Simulation summary

At the HSE06 level, Ba4Bi2O [I4mm] shows a heat of formation of -1.60 eV/atom.

At the r²SCAN+rVV10 level, Bi7CoSb24Se48 [P1] shows a heat of formation of -0.28 eV/atom.

At the r²SCAN+rVV10 level, monoclinic bismuth trioxide shows a heat of formation of -1.35 eV/atom. Experimentally, Bi2O3 (P21/c) has a formation enthalpy of -573.9 kJ/mol.

According to r²SCAN, Ba2ZnSe3 [Pnma, #62] has a heat of formation of -1.88 eV/atom.

At the HSE06 level, Ag2Nb4O11 [Cc, #9] shows a heat of formation of -2.28 eV/atom.

According to r²SCAN+rVV10, CaMgO2 (calcium magnesium dioxide) [Pmmn, #59] has a heat of formation of -3.06 eV/atom.

At the r²SCAN level, AcMg4Pd2 [P42/mnm, #136] shows a heat of formation of -0.54 eV/atom.

According to r²SCAN, Lu2Sn2O7 [Fd-3m] has a heat of formation of -2.79 eV/atom.

At the r²SCAN+rVV10 level, BiCo2O6 [P-31m] shows a heat of formation of -1.16 eV/atom.

According to r²SCAN, Nb3AuZn [P213, #198] has a heat of formation of -0.13 eV/atom.

According to r²SCAN+rVV10, TaGeAs [P4/nmm, #129] has a heat of formation of -0.42 eV/atom.

At the r²SCAN+rVV10 level, LaMg3Ag2 [P6/mmm, #191] shows a heat of formation of -0.21 eV/atom.

According to r²SCAN+U+rVV10, MnGeBr4 [C2/m, #12] has a heat of formation of -0.90 eV/atom.

According to r²SCAN, Cu3AsSe2S2 [C2] has a heat of formation of -0.24 eV/atom.

At the r²SCAN level, Ir2Sn2Si [P63/mmc] shows a heat of formation of -0.16 eV/atom.

According to r²SCAN, Mn10Si3Sb3 [P-62m] has a heat of formation of -0.06 eV/atom.

At the r²SCAN level, Sr11CaLu24O48 [Imm2, #44] shows a heat of formation of -3.60 eV/atom.

At the r²SCAN+rVV10 level, K2MgSnTe4 [I-42m, #121] shows a heat of formation of -0.91 eV/atom.

According to r²SCAN+rVV10, CuBC4N4 (copper(I) tetracyanoborate) [P-43m, #215] has a heat of formation of 0.22 eV/atom.

According to r²SCAN+rVV10, ordered Mg0.75Cd0.25Te [P-43m, #215] has a heat of formation of -0.90 eV/atom.

According to r²SCAN, BaGdCuO2(BO3) [P4bm, #100] has a heat of formation of -2.73 eV/atom.

At the r²SCANh level, spinel ZnGa2O4 [Fd-3m] shows a heat of formation of -2.04 eV/atom.

At the r²SCAN level, Mn3N [P6322] shows a heat of formation of -0.34 eV/atom. Measurements on Mn3N (phase not stated) find a formation enthalpy of -31.2 kcal/mol, or -0.338 eV/atom (298 K).

According to r²SCAN, NaSi2N3 [Cmc21, #36] has a heat of formation of -1.22 eV/atom.